RPBE gives Cu₅Sn₂Te₇ (C2) (remark: on (20−1)) an electrochemical double layer capacitance per unit area at the RPBE level of 14.3 μF/cm² and an E_pzc from RPBE of 0.05 V.

RPBE gives L12 Pd₃Au (Pm3̄m) (remark: on (111)) an electrochemical double layer capacitance per unit area at the RPBE level of 14.3 μF/cm² and an E_pzc from RPBE of 0.43 V.

RPBE gives HoMn₆Sn₄Ge₂ (P6/mmm) (remark: on (0001)) an electrochemical double layer capacitance per unit area at the RPBE level of 16.1 μF/cm² and an E_pzc from RPBE of -0.26 V.

RPBE predicts that Fe2Co3Ga (P-3m1) (remark: on (10−14)) has an electrochemical double layer capacitance per unit area at the RPBE level of 18.4 μF/cm² and an E_pzc from RPBE of -0.18 V.

RPBE predicts that Co₄GaGe₃ (R3) (remark: on (11−20)) has an electrochemical double layer capacitance per unit area at the RPBE level of 14.8 μF/cm² and an E_pzc from RPBE of 0.02 V.

RPBE gives hexagonal Pd₂Ge (remark: on (11−21)) an electrochemical double layer capacitance per unit area at the RPBE level of 16.1 μF/cm² and an E_pzc from RPBE of -0.07 V.

RPBE predicts that Zn₂InBi₅ (Cm) (remark: on (20−1)) has an electrochemical double layer capacitance per unit area at the RPBE level of 16.6 μF/cm² and an E_pzc from RPBE of -0.98 V.

RPBE gives PdAu₂Se (Cmcm) (remark: on (001)) an electrochemical double layer capacitance per unit area at the RPBE level of 12.9 μF/cm² and an E_pzc from RPBE of 0.25 V.

RPBE gives BiGa₂Te₃ (Immm) (remark: on (001)) an electrochemical double layer capacitance per unit area at the RPBE level of 16.4 μF/cm² and an E_pzc from RPBE of -0.26 V.